{"formula": "Nb14ZnSn", "sg": "#123", "xc": "DFT-r2SCAN", "ħω_p [eV]": 4.25, "root-mean-square Fermi velocity [×10⁵ m/s]": 3.37, "ρ·λ [×10⁻¹⁶ Ω m²]": 9.98, "smallest intraband plasma frequency [eV]": 4.19, "max. plasma freq. [eV]": 4.37, "product of resistivity and electron mean free path along the most favourable axis [×10⁻¹⁶ Ω m²]": 9.57}
{"formula": "CuRh3O6", "sg": "#65", "xc": "r2SCAN+U", "ħω_p [eV]": 2.14, "root-mean-square Fermi velocity [×10⁵ m/s]": 2.10, "ρ·λ [×10⁻¹⁶ Ω m²]": 29.2, "smallest intraband plasma frequency [eV]": 0.78, "max. plasma freq. [eV]": 3.44, "product of resistivity and electron mean free path along the most favourable axis [×10⁻¹⁶ Ω m²]": 13.1}
{"formula": "ordered Zr0.75Ti0.25Co2", "sg": "#160", "xc": "DFT-r2SCAN", "ħω_p [eV]": 2.86, "root-mean-square Fermi velocity [×10⁵ m/s]": 2.72, "ρ·λ [×10⁻¹⁶ Ω m²]": 17.9, "smallest intraband plasma frequency [eV]": 2.69, "max. plasma freq. [eV]": 2.95, "product of resistivity and electron mean free path along the most favourable axis [×10⁻¹⁶ Ω m²]": 16.9}
{"formula": "V3Ru2Pt3", "sg": "#71", "xc": "DFT-r2SCAN", "ħω_p [eV]": 2.73, "root-mean-square Fermi velocity [×10⁵ m/s]": 2.30, "ρ·λ [×10⁻¹⁶ Ω m²]": 18.5, "smallest intraband plasma frequency [eV]": 1.94, "max. plasma freq. [eV]": 3.17, "product of resistivity and electron mean free path along the most favourable axis [×10⁻¹⁶ Ω m²]": 15.2}
{"formula": "Ca2Pd6Bi", "sg": "#12", "xc": "DFT-r2SCAN", "ħω_p [eV]": 3.93, "root-mean-square Fermi velocity [×10⁵ m/s]": 5.05, "ρ·λ [×10⁻¹⁶ Ω m²]": 17.1, "smallest intraband plasma frequency [eV]": 3.45, "max. plasma freq. [eV]": 4.45, "product of resistivity and electron mean free path along the most favourable axis [×10⁻¹⁶ Ω m²]": 13.7}
{"formula": "LaIrSb", "sg": "#189", "xc": "DFT-r2SCAN", "ħω_p [eV]": 2.03, "root-mean-square Fermi velocity [×10⁵ m/s]": 2.17, "ρ·λ [×10⁻¹⁶ Ω m²]": 31.9, "smallest intraband plasma frequency [eV]": 1.72, "max. plasma freq. [eV]": 2.54, "product of resistivity and electron mean free path along the most favourable axis [×10⁻¹⁶ Ω m²]": 21.7}
{"formula": "MnP-type IrSi", "xc": "DFT-r2SCAN", "ħω_p [eV]": 3.84, "root-mean-square Fermi velocity [×10⁵ m/s]": 4.98, "ρ·λ [×10⁻¹⁶ Ω m²]": 17.1, "smallest intraband plasma frequency [eV]": 1.84, "max. plasma freq. [eV]": 5.67, "product of resistivity and electron mean free path along the most favourable axis [×10⁻¹⁶ Ω m²]": 8.27}
{"formula": "In2Sn", "sg": "R-3m", "xc": "DFT-r2SCAN", "ħω_p [eV]": 8.11, "root-mean-square Fermi velocity [×10⁵ m/s]": 13.3, "ρ·λ [×10⁻¹⁶ Ω m²]": 10.6, "smallest intraband plasma frequency [eV]": 7.19, "max. plasma freq. [eV]": 8.53, "product of resistivity and electron mean free path along the most favourable axis [×10⁻¹⁶ Ω m²]": 9.88}
{"formula": "TiPd5In2", "sg": "#139", "xc": "DFT-r2SCAN", "ħω_p [eV]": 3.37, "root-mean-square Fermi velocity [×10⁵ m/s]": 5.22, "ρ·λ [×10⁻¹⁶ Ω m²]": 24.4, "smallest intraband plasma frequency [eV]": 2.90, "max. plasma freq. [eV]": 3.58, "product of resistivity and electron mean free path along the most favourable axis [×10⁻¹⁶ Ω m²]": 22.3}
{"formula": "Ca2PtSn", "sg": "#11", "xc": "DFT-r2SCAN", "ħω_p [eV]": 2.38, "root-mean-square Fermi velocity [×10⁵ m/s]": 4.34, "ρ·λ [×10⁻¹⁶ Ω m²]": 41.8, "smallest intraband plasma frequency [eV]": 1.04, "max. plasma freq. [eV]": 3.76, "product of resistivity and electron mean free path along the most favourable axis [×10⁻¹⁶ Ω m²]": 17.6}
{"formula": "TiNb2Pt", "sg": "#131", "xc": "DFT-r2SCAN", "ħω_p [eV]": 3.38, "root-mean-square Fermi velocity [×10⁵ m/s]": 3.46, "ρ·λ [×10⁻¹⁶ Ω m²]": 16.1, "smallest intraband plasma frequency [eV]": 3.00, "max. plasma freq. [eV]": 4.03, "product of resistivity and electron mean free path along the most favourable axis [×10⁻¹⁶ Ω m²]": 11.4}
{"formula": "Co2RuAl3", "sg": "#123", "xc": "DFT-r2SCAN", "ħω_p [eV]": 4.24, "root-mean-square Fermi velocity [×10⁵ m/s]": 5.45, "ρ·λ [×10⁻¹⁶ Ω m²]": 15.8, "smallest intraband plasma frequency [eV]": 3.94, "max. plasma freq. [eV]": 4.38, "product of resistivity and electron mean free path along the most favourable axis [×10⁻¹⁶ Ω m²]": 14.6}
{"formula": "HfVB4", "sg": "Immm", "xc": "DFT-r2SCAN", "ħω_p [eV]": 5.11, "root-mean-square Fermi velocity [×10⁵ m/s]": 5.88, "ρ·λ [×10⁻¹⁶ Ω m²]": 11.7, "smallest intraband plasma frequency [eV]": 4.69, "max. plasma freq. [eV]": 5.34, "product of resistivity and electron mean free path along the most favourable axis [×10⁻¹⁶ Ω m²]": 10.5}
{"formula": "MnNiRhGe", "sg": "#119", "xc": "DFT-r2SCAN", "ħω_p [eV]": 5.33, "root-mean-square Fermi velocity [×10⁵ m/s]": 6.10, "ρ·λ [×10⁻¹⁶ Ω m²]": 11.4, "smallest intraband plasma frequency [eV]": 4.20, "max. plasma freq. [eV]": 7.07, "product of resistivity and electron mean free path along the most favourable axis [×10⁻¹⁶ Ω m²]": 6.27}
{"formula": "PtAu2Sn4", "sg": "C2/m", "xc": "DFT-r2SCAN", "ħω_p [eV]": 6.02, "root-mean-square Fermi velocity [×10⁵ m/s]": 8.85, "ρ·λ [×10⁻¹⁶ Ω m²]": 12.7, "smallest intraband plasma frequency [eV]": 5.18, "max. plasma freq. [eV]": 6.42, "product of resistivity and electron mean free path along the most favourable axis [×10⁻¹⁶ Ω m²]": 11.2}
{"formula": "Co2Sb3Te", "sg": "Pm", "xc": "DFT-r2SCAN", "ħω_p [eV]": 2.89, "root-mean-square Fermi velocity [×10⁵ m/s]": 5.26, "ρ·λ [×10⁻¹⁶ Ω m²]": 31.6, "smallest intraband plasma frequency [eV]": 2.03, "max. plasma freq. [eV]": 3.85, "product of resistivity and electron mean free path along the most favourable axis [×10⁻¹⁶ Ω m²]": 18.6}
{"formula": "SrPdBi2", "sg": "#129", "xc": "r2SCAN+rVV10", "ħω_p [eV]": 5.05, "root-mean-square Fermi velocity [×10⁵ m/s]": 7.16, "ρ·λ [×10⁻¹⁶ Ω m²]": 15.9, "smallest intraband plasma frequency [eV]": 1.84, "max. plasma freq. [eV]": 6.05, "product of resistivity and electron mean free path along the most favourable axis [×10⁻¹⁶ Ω m²]": 11.5}
{"formula": "CaPtAu3", "sg": "#63", "xc": "DFT-r2SCAN", "ħω_p [eV]": 3.98, "root-mean-square Fermi velocity [×10⁵ m/s]": 5.94, "ρ·λ [×10⁻¹⁶ Ω m²]": 20.0, "smallest intraband plasma frequency [eV]": 3.47, "max. plasma freq. [eV]": 4.27, "product of resistivity and electron mean free path along the most favourable axis [×10⁻¹⁶ Ω m²]": 17.2}
{"formula": "Pr2Zn6Ge3", "sg": "#189", "xc": "DFT-r2SCAN", "ħω_p [eV]": 1.75, "root-mean-square Fermi velocity [×10⁵ m/s]": 4.17, "ρ·λ [×10⁻¹⁶ Ω m²]": 73.3, "smallest intraband plasma frequency [eV]": 1.60, "max. plasma freq. [eV]": 2.02, "product of resistivity and electron mean free path along the most favourable axis [×10⁻¹⁶ Ω m²]": 59.1}
{"formula": "Sr2Pd2Sb3", "sg": "Cmcm", "xc": "r2SCAN+rVV10", "ħω_p [eV]": 2.75, "root-mean-square Fermi velocity [×10⁵ m/s]": 4.94, "ρ·λ [×10⁻¹⁶ Ω m²]": 33.8, "smallest intraband plasma frequency [eV]": 1.77, "max. plasma freq. [eV]": 3.41, "product of resistivity and electron mean free path along the most favourable axis [×10⁻¹⁶ Ω m²]": 23.0}
{"formula": "ordered Hf0.5Zr0.5Au2", "sg": "#123", "xc": "DFT-r2SCAN", "ħω_p [eV]": 2.77, "root-mean-square Fermi velocity [×10⁵ m/s]": 3.64, "ρ·λ [×10⁻¹⁶ Ω m²]": 27.3, "smallest intraband plasma frequency [eV]": 2.34, "max. plasma freq. [eV]": 2.96, "product of resistivity and electron mean free path along the most favourable axis [×10⁻¹⁶ Ω m²]": 23.5}
{"formula": "Sr2Pt7GaP3", "sg": "#119", "xc": "DFT-r2SCAN", "ħω_p [eV]": 2.31, "root-mean-square Fermi velocity [×10⁵ m/s]": 3.34, "ρ·λ [×10⁻¹⁶ Ω m²]": 32.5, "smallest intraband plasma frequency [eV]": 0.55, "max. plasma freq. [eV]": 2.80, "product of resistivity and electron mean free path along the most favourable axis [×10⁻¹⁶ Ω m²]": 22.3}
{"formula": "Ge12Si17P3", "sg": "P1", "xc": "DFT-r2SCAN", "ħω_p [eV]": 1.71, "root-mean-square Fermi velocity [×10⁵ m/s]": 3.48, "ρ·λ [×10⁻¹⁶ Ω m²]": 64.3, "smallest intraband plasma frequency [eV]": 1.44, "max. plasma freq. [eV]": 2.06, "product of resistivity and electron mean free path along the most favourable axis [×10⁻¹⁶ Ω m²]": 49.3}
{"formula": "HfIrPt", "sg": "#63", "xc": "DFT-r2SCAN", "ħω_p [eV]": 4.40, "root-mean-square Fermi velocity [×10⁵ m/s]": 4.48, "ρ·λ [×10⁻¹⁶ Ω m²]": 12.7, "smallest intraband plasma frequency [eV]": 3.78, "max. plasma freq. [eV]": 4.95, "product of resistivity and electron mean free path along the most favourable axis [×10⁻¹⁶ Ω m²]": 10.6}